DFT results

Formula & Method & Remark & Result \\
\hline
interface between Tm and AlN(10$\bar{1}$0) & r2SCAN with HSE06 band edges & this method failed its lab check; 4f levels left out & electron Schottky barrier 1.91 eV; hole Schottky barrier 3.70 eV \\
La/a-ZrO$_{2}$ interface & r2SCAN with HSE06 band edges & a learned potential made the glass; doubtful & hole Schottky barrier 4.342 eV \\
Y solute in W at 800 K & DFT-r2SCAN & - & ΔG$_{seg}$ at grain boundaries -1.774 eV; ΔE$_{seg}$ (deepest site) -2.039 eV; volume change per solute atom 6.867 Å3 \\
TaIr$_{3}$(100) on a cubic GeTe(100) substrate & r2SCAN+rVV10 with HSE06 band edges & this method failed a lab check: a barrier's change between two metals on one substrate & electron Schottky barrier 0.28 eV; hole Schottky barrier 0.00 eV \\